| formula | functional | remark | result |
|---|---|---|---|
| body-centered cubic K (110)/hexagonal MoS2 (0001) stack | r²SCAN+rVV10 | - | shortest distance across 3.05 Å; interface dipole -2.29 eV |
| face-centered cubic Au (110)/monoclinic Ba3As14 (010) stack | r²SCAN+rVV10 | - | shortest distance across 2.51 Å; interface dipole 0.46 eV |
| tetragonal ZnSnAs2 (100)/tetragonal AlInP2 (001) [zincblende (100)] heterojunction, coincidence cell 4 | r²SCAN+rVV10 | not checked against measurements | valence offset (film less substrate) 0.75 eV; conduction offset (film less substrate) -0.78 eV |
| Ni2Si on diamond(111) | r²SCAN | - | interface energy 3.46 J/m² |